Calculated properties

| Crystal | Space group | Method | Result |
|---|---|---|---|
| La₄IrAu | P2₁/m | r²SCAN | average Bader volume of La 28.0 Å^3; average Bader volume of Ir 34.6 Å^3; average Bader volume of Au 37.1 Å^3 |
| IrPdB | P2₁/m | r²SCAN | average Bader volume of Ir 16.0 Å^3; average Bader volume of Pd 15.4 Å^3; average Bader volume of B 6.2 Å^3 |
| beryllium hydroxide | P2₁2₁2₁ | r²SCAN | average Bader volume of Be 1.4 Å^3; average Bader volume of O 15.5 Å^3; average Bader volume of H 2.0 Å^3 |
| potassium tetraiodoaurate | P2₁/c | r²SCAN+rVV10 | average Bader volume of K 22.5 Å^3; average Bader volume of Au 25.8 Å^3; average Bader volume of I 45.8 Å^3 |